According to r2SCAN+D3(BJ), ordered SnS$_{1.5}$Te$_{0.5}$ [C2/m] has a formation energy of -0.44 eV/atom. According to TPSS, ordered CdSe$_{0.5}$Te$_{0.5}$ [Pmn2$_1$] has a formation energy of -0.49 eV/atom. At the PET-OMat-S (machine-learned potential) level, Nb$_2$Mo$_4$IrPt [Pmmm] shows a formation energy of -0.20 eV/atom. According to LDA, Sc$_3$In$_3$Ga$_2$N$_8$ [P2/m] (remark: doubtful: it includes the strain energy of another functional's geometry) has a formation energy of -0.90 eV/atom. At the HSE06 level, Ni4Zn3Al [I4/mmm] shows a formation energy of -0.38 eV/atom. At the r2SCAN+rVV10 level, ZnPbO$_3$ [R32] shows a formation energy of -1.25 eV/atom. At the HSE06 level, Ba$_2$AuCu [Fm$\bar{3}$m] shows a formation energy of -0.30 eV/atom. At the r²SCAN level, AuIn$_2$ [P4/nmm] shows a formation energy of -0.07 eV/atom. In the lab, AuIn2 (Fm-3m) shows a formation enthalpy of -18 kcal/mol (298.15 K). According to HSE06, NaSr2O6I [Fm-3m] has a formation energy of -1.79 eV/atom. At the PET-OMat-S (machine-learned potential) level, TaVMn$_4$Ga$_2$ [I4/mmm] shows a formation energy of -0.22 eV/atom. At the r2SCAN+rVV10 level, Sc$_2$N [R$\bar{3}$m] (remark: doubtful: it includes the strain energy of another functional's geometry) shows a formation energy of -1.48 eV/atom. At the GGA-PBEsol level, C$_3$GeSi$_6$ [R3m] shows a formation energy of 0.30 eV/atom. According to GGA-PBEsol, Au$_2$NiIn [I$\bar{4}$m2] has a formation energy of -0.08 eV/atom. At the GGA-PBEsol level, Co2PtNiAl2 [P4mm] shows a formation energy of -0.42 eV/atom. According to r2SCAN+rVV10, Mg$_3$MnFe$_2$Pt$_6$ [Cmmm] (remark: not the ground state) has a formation energy of -0.64 eV/atom. At the r²SCAN level, Sc2In2AlN5 [C2/m] shows a formation energy of -1.03 eV/atom. At the SCAN level, Pt$_3$Si$_2$ [P$\bar{3}$m1] shows a formation energy of -0.67 eV/atom. At the r²SCAN level, LuAlTa$_2$O$_8$ [P2/m] shows a formation energy of -3.30 eV/atom. According to GGA-PBEsol, Al$_2$CS [I$\bar{4}$2d] has a formation energy of -0.57 eV/atom. At the HSE06 level, dicopper tin trisulfide [Imm2] shows a formation energy of -0.44 eV/atom. As measured, Cu2SnS3 (phase not stated) has a formation enthalpy of -242.6 kJ/mol (298 K, EMF). According to GGA-PBEsol, PdCu4Sb [F-43m] has a formation energy of -0.04 eV/atom. At the PET-OMat-S (machine-learned potential) level, ordered TaGe$_{0.25}$Sn$_{0.75}$ [Cm] shows a formation energy of 0.20 eV/atom. According to HSE06, TiZrGeSe$_6$ [R3] (remark: doubtful: it includes the strain energy of another functional's geometry) has a formation energy of -0.92 eV/atom. At the PET-OMat-S+D3(BJ) (machine-learned potential) level, InGa$_5$N$_5$As [P3m1] shows a formation energy of -0.30 eV/atom. At the r²SCAN level, ZrV$_3$C$_4$ [Pmm2] shows a formation energy of -0.13 eV/atom. At the SevenNet-l3i5 (machine-learned potential) level, Cs$_4$BeAs$_2$ [R$\bar{3}$m] shows a formation energy of -0.43 eV/atom. According to PET-OMAD-S (machine-learned potential), CuAgIn2S2Se2 [P1] has a formation energy of -0.42 eV/atom. At the optPBE-vdW level, HfZrS$_3$Se [Cm] shows a formation energy of -1.66 eV/atom. According to SevenNet-l3i5 (machine-learned potential), SrAuZn$_2$Sn [I4mm] has a formation energy of -0.45 eV/atom. According to PET-OMAD-S (machine-learned potential), LiAgAl$_2$Se$_4$ [I$\bar{4}$2m] has a formation energy of -0.79 eV/atom. According to LAK, KScGeBr$_3$Cl$_3$ [P1] (remark: doubtful: it includes the strain energy of another functional's geometry) has a formation energy of -1.81 eV/atom. According to mBEEF, Mo$_4$V$_2$C$_3$ [P31m] has a formation energy of -0.22 eV/atom.